Q: What does r2SCAN meta-GGA give for the (110) surface of CsSnS3 (P-1) (10.8 Å film)?
A: The ionisation energy is 5.43 eV.

Task: estimate the rVV10 result for a sheet of Ga3TeSeS (Cm) (1 layer) (remark: doubtful).
Answer: ionisation energy 5.37 eV

Q: What does PBEsol+D3(BJ) give for the (0001) surface of La2O3 (R-3c) (10.3 Å film)?
A: The ionisation energy is 2.81 eV.

Q: What does r2SCAN meta-GGA give for Ga$_2$Al$_3$Sb$_5$(100) surface (I-4m2) (6.5 Å thick layer)?
A: The ionisation energy is 5.01 eV.

Task: estimate the DFT (PBEsol) result for SrCuSF(100) surface (P4/nmm) (5.8 Å thick layer).
Answer: ionisation energy 3.44 eV

Q: What does vdW-DF3-opt2 give for Cu$_2$HfS$_2$Se(100) surface (C2/m) (9.2 Å thick layer)?
A: The ionisation energy is 5.03 eV.

Task: estimate the HSE06 hybrid DFT result for the (010) surface of Ca2LaTaO6 (C2/m) (8.8 Å film) (remark: doubtful: the cells may differ in a second way, such as a distortion that only some of them made, so their differences needn't come from the stated change).
Answer: ionisation energy 6.95 eV

Q: What does GAM give for a (001) film of HfSnO4 (about 10 Å thick (on the ordered crystal's own axes))?
A: The ionisation energy is 6.66 eV.

Q: What does TASK give for CaBiO$_2$I(100) surface (I4mm) (6.0 Å thick layer)?
A: The ionisation energy is 4.05 eV.

Task: estimate the HSEsol result for a 2D sheet of Sc$_2$Bi$_2$Sb$_2$Te$_9$.
Answer: ionisation energy 5.56 eV

Task: estimate the rVV10 result for a 2D sheet of GaAlSe$_3$ (Cmc2$_1$) (1L).
Answer: ionisation energy 6.19 eV

Task: estimate the r2SCAN meta-GGA result for the (010) surface of Sn2Se3 (Pnma) (6.0 Å film) (remark: doubtful: the cells may differ in a second way, such as a distortion that only some of them made, so their differences needn't come from the stated change).
Answer: ionisation energy 5.93 eV

Task: estimate the HSE06 hybrid DFT result for the (11-20) surface of InAl2NAs2 (P3m1) (5.8 Å film).
Answer: ionisation energy 5.62 eV

Q: What does HLE17 give for a 2D sheet of VNICl$_3$ (P-1) (2 monolayers)?
A: The ionisation energy is 8.24 eV.

Q: What does MS-B86bl give for Na$_2$LiRhH$_6$(110) surface (Fm-3m) (5.1 Å thick layer)?
A: The ionisation energy is 5.17 eV.

Q: What does HSE06 hybrid DFT give for YInSe$_2$(11-20) surface (R3m) (4.0 Å thick layer)?
A: The ionisation energy is 5.73 eV.